First-principles data

amorphous ternary oxide containing indium and gallium in a mole ratio of 3 to 1, In atom (neighbours O at 2.07, 2.09, 2.15, 2.20 and 2.21 Å; nearest metal In at 3.28 Å), pristine, quenched model 5 / DFT-r2SCAN (remark: not checked against measurements; a learned potential made the glass) / initial-state In 1s core-level binding energy shift relative to the In average in the defect-free film: 0.30 eV
amorphous In-Zn oxide (In:Zn = 5:1), In atom (bonded to 5 O; 2.05 Å from the defect) at an O vacancy (charge +2; the missing O was bonded to 3 In; nearest metals In at 1.9 Å, In at 2.0 Å, In at 2.2 Å, In at 3.7 Å and In at 3.9 Å) / DFT-r2SCAN (remark: not checked against measurements; a learned potential made the glass; without the cell's charged background, about 0.2 eV higher per unit of positive charge; with the core hole its sign may differ) / initial-state In 1s core-level binding energy shift relative to the In average in the defect-free film: 0.29 eV / In 1s binding energy shift in the initial-state approximation, relative to the same atom without the defect: -0.02 eV